[transition-state theory on rev-vdW-DF2//r²SCAN+rVV10 (no better than guessing on published processes)] clean (100) face of TiN versus amorphous Si3N4 carrying 4.3 NH2 and 4.3 NH groups per square nanometer, initial uptake of RuO4 after the inhibitor benzenethiol (100 Pa; a layer with a one-molecule gap in each cell wherever it stays), precursor at 10 Pa (remark: this method missed its lab check on sticking probabilities; first steps on ideal surfaces, not a film's selectivity; one patch of a glass that a learned potential made; the slab has a lower form; this approach missed its lab check on selectivity; uptake on TiN(100) is rough): log10(rate on TiN(100) / rate on Si3N4) at 150 °C = 9.5, log10(rate on TiN(100) / rate on Si3N4) at 250 °C = 9.0